| Formula | Symmetry | System | Method | Calculated bandgap [eV] | experiment |
|---|---|---|---|---|---|
| Si2As2O | No. 36 | - | HSE | 1.94 | - |
| VPt3 | - | (001) film, about 9 Å thick ({0001} on the underlying hexagonal axes), with Rh for the outermost Pt | HSEsol | 0.00 | - |
| ordered CaGa3Si0.5Ge0.5 | No. 38 | - | MS0 | 0.00 | - |
| OsAl(110) slab | No. 221 | 10.6 Å film | HSEsol | 0.00 | bulk OsAl (Pm-3m): band gap 0 eV (a metal, no gap) |
| Hf2RuPdBi2(010) slab | No. 122 | 4.5 Å film | r²SCAN | 0.28 | - |
| Nb2Mo2CN3(110) slab | No. 10 | 5.1 Å film | HSEsol | 0.00 | - |
| MgHg2SSe2(010) slab | No. 36 | 10.9 Å film | r²SCAN | 1.37 | - |
| ScAgZn4 | P63mc | - | HSE03 | 0.00 | - |
| BaCrO4(110) slab | No. 141 | 8.3 Å film | HSE12 | 4.47 | bulk BaCrO4 (Pnma): band gap 2.63 eV |
| ordered Hf0.4Zr0.6S1.4Se0.6 | No. 8 | 2D sheet, 2 layers | HSE06+D3 | 1.50 | - |
| Co3PtPd2(100) slab | No. 12 | 5.5 Å film | r2SCAN+rVV10 | 0.00 | - |
| CuGeNO | No. 26 | - | HSE | 2.40 | - |
| VNbO4(001) slab | No. 88 | 7.6 Å film | HISS | 3.22 | - |
| CdZn2S3 | No. 8 | - | B3PW91 | 3.02 | - |
| Zr2NbSi2(101) slab | No. 127 | 11.4 Å film | HSE | 0.00 | - |
| Ti4Fe5Ga | P4/mmm | (110) surface, 4.1 Å film | PBEsol+DMFT | 0.00 | - |
| YNbSi | No. 129 | - | SCAN+rVV10 | 0.00 | - |
| ordered Cd0.2Hg0.8S0.2Se0.8(100) slab | No. 44 | 8.6 Å film | r²SCAN | 0.93 | - |
| TlIn3Sc4O8 | No. 6 | - | AM05 | 1.43 | - |
| NaMg2AlS4(100) slab | No. 121 | 12.0 Å film | HISS | 3.60 | - |
| LaTaN2O | Pbcm | (010) surface, 11.2 Å film | HISS | 3.05 | bulk LaTaN2O (perovskite): optical gap 2.0 eV (powder, 298 K, diffuse reflectance onset) |
| CsAgS3 | No. 15 | - | HSE | 2.21 | - |
| RhNiP(100) slab | No. 129 | 6.9 Å film | HISS | 0.00 | - |
| TaVB4(11-20) slab | No. 191 | 9.1 Å film | HSE12s | 0.00 | - |
| MgHgZn2Te2Se2 | P1 | - | vdW-DF2 | 0.63 | - |
| CoNiCuAl3(110) slab | No. 99 | 8.1 Å film | SOGGA | 0.00 | - |
| Cs2PbCl6 | No. 164 | - | HSE | 2.77 | - |
| Sc5As4S | No. 87 | - | OFR2 | 0.00 | - |
| CdSn5O6 | No. 6 | - | r2SCAN+D3(BJ) | 0.00 | - |
| PbCd2ZnSe4 | Cm | - | HSEsol | 0.83 | - |
| Co2NiCuAl4 | P4mm | - | GGA-PBEsol | 0.00 | - |
| marcasite-type CoSe2(010) slab | - | 8.6 Å film | PBEsol+DMFT | 0.00 | bulk CoSe2 (pyrite, Pa-3): band gap 0 eV (a metal, no gap) |